{"formula": "monoclinic GeO4Si", "sg": "P2_1, no. 4", "case": "neutral interstitial silicon (Si_i), 24-site supercell, all Δμ = 0 relative to the elemental phases", "xc": "DFT-PBE", "remark": "doubtful: it includes the strain energy of another functional's geometry", "formation energy [eV]": 0.75}
{"formula": "rhombohedral titanium tribromide", "sg": "R-3, no. 148", "case": "nanosheet, 1 monolayer", "xc": "r2SCAN+rVV10", "net magnetic moment [μB per atom]": 0.25}
{"formula": "orthorhombic Si4TaTi", "sg": "Amm2, no. 38", "case": "(010) face, 3.5 Å slab", "xc": "DFT-r2SCAN", "density of states within about 0.2 eV of the Fermi level [states/eV per atom]": 0.733}
{"formula": "orthorhombic Al2CuMg", "sg": "Cmcm, no. 63", "case": "(001) face, 14.1 Å slab", "xc": "DFT (LDA)", "remark": "doubtful: it includes the strain energy of another functional's geometry", "surface energy [J/m²]": 1.63}
{"formula": "monoclinic GeSiTi", "sg": "C2/c, no. 15", "xc": "revPBE", "density of states within about 0.2 eV of the Fermi level [states/eV per atom]": 0.359}
{"formula": "orthorhombic Co2MoTi3", "sg": "Fmm2, no. 42", "case": "(110) face, 8.6 Å slab", "xc": "DFT-PBE", "work function [eV]": 4.12}
{"formula": "trigonal In2PSb", "sg": "P3m1, no. 156", "case": "neutral vacant indium site (VIn) (next to 3 P and 1 Sb), 36-atom host supercell", "xc": "DFT-PBE", "mean outward shift of the defect site's first shell of neighbours [Å]": -0.204, "largest shift of a host atom [Å]": 0.529}
{"formula": "orthorhombic Mo3S8W", "sg": "Pmm2, no. 25", "case": "neutral molybdenum on the sulfur site (MoS) (site 3 of 4), 24-atom host supercell", "xc": "rev-vdW-DF2", "mean outward shift of the defect site's first shell of neighbours [Å]": -0.066, "largest shift of a host atom [Å]": 0.082}
{"formula": "orthorhombic sodium cobalt oxide", "sg": "Pmmn, no. 59", "case": "(010) face, 4.3 Å slab", "xc": "DFT-PBEsol", "density of states within about 0.2 eV of the Fermi level [states/eV per atom]": 0.473, "spin polarisation near the Fermi level [%]": -56.88, "largest spin moment on one atom [μB]": 1.574}
{"formula": "monoclinic Se4SnTa", "sg": "P2/m, no. 10", "case": "nanosheet, 3-layer slab", "xc": "DFT-r2SCAN", "density of states within about 0.2 eV of the Fermi level [states/eV per atom]": 0.384}
{"formula": "WSiGe", "sg": "Pmmn", "case": "(010) surface, 4.0 Å film", "xc": "MACE-MPA-0 (machine-learned potential)", "surface energy [J/m²]": 1.70}
{"formula": "monoclinic Bi4ClO4P", "sg": "C2/m, no. 12", "case": "(010) face, 3.8 Å slab", "xc": "DFT-PBEsol", "electron affinity [eV]": 3.40}